Simulation summary

HISS predicts that a (010) slab of GaAlS₂Se in Cm, #8 (11.2 Å film) has a valence band maximum below the vacuum level of 7.1 eV.